Computed values

Calculations on the ligand transfer F* + AlCl(CH3)2 → CH3* + AlFCl(CH3), which hands CH3 to a top Hf atom (originally bonded to 6 F; already with 2 CH3 in place of as many F) on HfF₄ surface with (100) orientation (1.52 nm² cell) with HSE06-D3(BJ)//r2SCAN+rVV10 (remark: not checked against measurements; other bonds change too) yield an energy of the adsorbed product state with respect to the separated reactants of -0.52 eV. With rev-vdW-DF2, we obtain for dissociation of adsorbed CH₃NH into CH₃N* and H* on Al-terminated Ni₂Al₃(101̄1) (remark: not checked against measurements) a ΔE_rxn (species adsorbed separately) of -0.03 eV. With optB88-vdW//rev-vdW-DF2, we obtain for the surface reaction N₂H₄(ads) → 2 NH₂(ads) on Ir(211) with CH₂CHCH₂ preadsorbed at a coverage of 1.8 nm⁻² (1.09 nm² cell) (remark: not checked against measurements) a ΔE_rxn (species adsorbed separately) of -2.55 eV. With optB88-vdW//rev-vdW-DF2, we obtain for the elementary step Rh(1,3-cyclohexadiene)* → Rh* + 1,3-cyclohexadiene* over Rh(100) (chd: 1,3-cyclohexadiene) (remark: this method puts whole depositions too far uphill) a ΔE_rxn (species adsorbed separately) of -0.11 eV. Calculations on the reaction P-O + H2S → P-SH + H-O of one molecule with one P-O bond in borophosphosilicate glass (BPSG) with 3 B and 2 P atoms per 14 Si atoms (Si₂₈B₆P₄O₇₅ cell) (lowest found in a search over such bonds) with r2SCAN on r2SCAN+rVV10 geometries (remark: the same calculation in r2SCAN+rVV10 missed its lab check on reaction energies; the glass is a bond-switching model) yield an E(product) − E(empty glass) − E(free molecule) of 0.24 eV. With RPBE//r2SCAN+rVV10, we obtain for the reaction O-H* + O-Ta(NtBu)(NMe2)2* → (O)2Ta(NtBu)(NMe2)* + HNMe2 (later ligand exchange; following O-H* + Ta(NtBu)(NMe2)3 → O-Ta(NtBu)(NMe2)2* + HNMe2; the grafted Ta is bonded to one O of the surface) on a-SiO₂ at a surface coverage of 4.1 OH/nm² (1.45 nm² cell) (remark: not checked against measurements; may be largely strain; one patch of a glass that a learned potential made) an E(separated products) − E(initial state) of -0.40 eV, a reaction energy to the bound products, pre-desorption of -0.35 eV and an energy change on desorption of the product molecule (adsorbed → gas) of -0.05 eV. Calculations on the reaction SiH2Cl2* → SiH2Cl* + Cl* on Si-terminated MnP-type RhSi(011) (axes b < a < c) precovered with 8.8 Cl per nm² (1.58 nm² cell) with r2SCAN+rVV10//rev-vdW-DF2 (remark: not checked against measurements; the layer rearranges into a higher form than its reference, and a lower one may exist; an adsorbed state may be short-lived) yield a ΔE_rxn (species adsorbed separately) of -0.08 eV. With HSE06-D3(BJ)//r2SCAN+rVV10, we obtain for the etch step (*Ge)GeF3 + H(g) → *Ge• + GeHF3(g) (H• breaking the last Ge-Ge back bond; once the site has reacted with 2 F2) on Ge(110) with every top Ge atom bearing a single F (1.36 nm² cell) (remark: not checked against measurements; other bonds change too) an energy of reaction between the separated reactants and the separated products of -1.84 eV, an energy of the adsorbed product state with respect to the separated reactants of -2.37 eV and an energy of the desorbed gaseous product relative to its adsorbed state of 0.53 eV. With optB88-vdW//rev-vdW-DF2, we obtain for the reaction Ni(tmeda)Cl2* + Si* → Ni(tmeda)Cl* + SiCl* on Ni/Si-terminated NiSi(010) (axes b < a < c) (tmeda: tetramethylethylenediamine) (remark: this method puts whole depositions too far uphill) a ΔE_rxn (species adsorbed separately) of -0.76 eV. Calculations on the elementary step HfH(NH₂)Cl* → HfH(NH₂)* + Cl* at the Hf/N-terminated (100) surface of HfN with RPBE//rev-vdW-DF2 (remark: this method puts whole depositions too far uphill) yield a ΔE_rxn (species adsorbed separately) of 0.24 eV. With rev-vdW-DF2, we obtain for CH₃OH* → CH₃O* + H* on Ru(0001) precovered with 2.9 PF₃/nm² (1.02 nm² cell) (remark: not checked against measurements) a ΔE_rxn (species adsorbed separately) of -0.54 eV. Calculations on the NH₃* + F* → NH₂* + HF* reaction on the θ phase of CuAl₂, (101) surface, Al/Cu-terminated with optB88-vdW//rev-vdW-DF2 (remark: not checked against measurements) yield a ΔE_rxn (species adsorbed separately) of 1.24 eV.